monoclinic gadolinia(20-1) by DFT-r2SCAN -> ionization energy 6.09 eV
PbZn2GeN4(010) (space group Pmn2_1, #31) by DFT-r2SCAN -> ionization energy 5.56 eV
Ge2Te3(001) (space group C2/m, #12) by r2SCAN+D4 -> ionization energy 5.44 eV
YAsTe3 (space group P21/m), (001) surface by r2SCAN+rVV10 -> ionization energy 5.36 eV